* indium gallium arsenide InGa4As5 in R3m, #160: rev-vdW-DF2 (remark: doubtful: it includes the strain energy of another functional's geometry) ΔEf -0.27 eV per atom
* magnesium cadmium sulfide MgCd3S4 in P-43m, #215: r2SCAN ΔEf -1.03 eV per atom
* hafnium vanadium niobium nitride Hf2VNbN4 in P3m1, #156: OFR2 (remark: doubtful: it includes the strain energy of another functional's geometry) ΔEf -1.56 eV per atom
* C3NTa6 in R3, #146: PBEsol ΔEf -0.77 eV per atom
* Sr2PdZn in R3m: LDA ΔEf -0.42 eV per atom
* HNTi in F-43m, #216: MS2 ΔEf -0.91 eV per atom
* In2Ga2S3Se in R3m: r2SCAN+D3(BJ) ΔEf -0.74 eV per atom
* intermetallic MnCo5Pt2 in I4/mmm, #139: r2SCAN+rVV10 ΔEf -0.18 eV per atom
* intermetallic VCu3 in Pm-3m, #221: PBEsol ΔEf 0.26 eV per atom
* Na2HgSiS2Se2 in Fmm2: HSE06 ΔEf -0.80 eV per atom
* strontium tin selenide SrSnSe2 in Cm, #8: RPA@r2SCAN ΔEf -1.39 eV per atom
* Au2SnS3 in Cc: PBEsol ΔEf -0.10 eV per atom
* Zn6Te5O in P31m: r2SCAN ΔEf -0.64 eV per atom
* MgGaInSe2Te2 in C2: vdW-DF ΔEf -0.70 eV per atom
* Al7As2P3Sb2 in R3m, #160: PET-OMat-S (machine-learned potential) ΔEf -0.39 eV per atom
* Cu4S4SeSi2Te in Cm, #8: PBEsol ΔEf -0.38 eV per atom